crystal & symmetry & system & functional & result \\
\hline
lanthanum iron arsenide oxide (LaFeAsO) & #129 & (113)-oriented surface, terminated by a half-occupied layer of Fe2As2 over La, 2 O, La, Fe2As2 and La, from the bulk band edges & HSE06 & surface electron affinity 2.7 eV \\
Al2Cu2IrNiTi2 & #115 & iridium-193 Mössbauer spectra & r²SCAN & quadrupole splitting (Ir) 0.23 mm/s; field gradient Vzz (Ir) 1.46 ×10²¹ V/m²; field gradient's asymmetry (Ir) 0.00 \\